crystal	space group	system	functional	remark	result	experiment
CaCo5O10	P1	-	r2SCAN+U	-	D_calc 5.01 g/cc; signed distance to the hull of all other phases (positive above) 63 meV/atom	-
dysprosium oxide	P-3m1	-	r²SCAN	-	ε_elec from r2SCAN 4.16	Dy2O3 (Ia-3): electronic permittivity 3.42 (optical region, evaporated thin film)
Zn2Ni3O8	C2/m	-	r2SCAN+U	-	r2SCAN+U BTE 4ph share of heat-carrying phonon scattering at T = 300 K 6.1 %; gain in phonon thermal conductivity at 300 K with a single isotope per element (r2SCAN with a Hubbard U) 2.2 %	-
CoNi5Si2	P4/mmm	-	r²SCAN	-	modulus of rigidity (G) 129 GPa; Young's modulus 327 GPa	-
Zn3CoS4	P-43m	temperature: 300	Boltzmann equation in the hybrid HSE06	without scattering by spins	average lattice thermal conductivity at 300 K from the Boltzmann transport equation (HSE06) 36.59 W/(m K); smallest eigenvalue of κ_lat (HSE06, phonon BTE, T = 300 K) 36.59 W/(m K); κL anisotropy (max/min) at 300 K from the HSE06 phonon BTE 1.00	-
Pt2HgIn3	Pn-3m	-	r2SCAN+rVV10	-	D_calc 11.97 g/cc; signed distance to the hull of all other phases (positive above) 60 meV/atom; cohesive energy of the solid 3.92 eV atom⁻¹; D(EF) 0.39 per eV per atom	-
NpNbO6	R-3	-	r²SCAN	-	volume 14.8 Å³/atom	-
Al4CO4	Cmc21	-	Boltzmann equation in r2SCAN	-	fraction of the phonon thermal conductivity carried by interband tunneling at 300 K (r2SCAN BTE) 0.55 %; lattice thermal conductivity anisotropy ratio κ_max/κ_min at 300 K (BTE, r2SCAN) 1.61; lattice contribution to the thermal conductivity along the least conducting axis at 300 K, calculated by solving the BTE with the r²SCAN functional 37.10 W/(m K); average frequency-normalised phonon linewidth at 300 K (Boltzmann transport, r2SCAN) 0.39 %; average lattice thermal conductivity at 300 K (r2SCAN) 47.7 W/(m K)	-